* splitting of chemisorbed W(OH) into a tungsten adatom and adsorbed OH on W(110): rev-vdW-DF2 stretched W-O bond length in the TS geometry (bond breaking) 2.93 Å, rigid-slab imaginary frequency at the first-order saddle point, given as a positive number 147 cm⁻¹, net Bader charge of the adsorbate at the transition state -0.65 e, zero-point energy correction to the forward activation energy 0.00 eV